rearranged bare-surface C54-TiSi2(001) with 3.8 F atoms per nm² adsorbed, lateral cell area of 1.57 nm²; r²SCAN+rVV10 (remark: a rebuilt layer, which a real surface needn't reach; from a provisional projection); mean F-Ti ICOHP (added F bonded to 1 Ti): -6.00 eV; mean F-Ti bond order ICOBI (added F bonded to 1 Ti): 0.84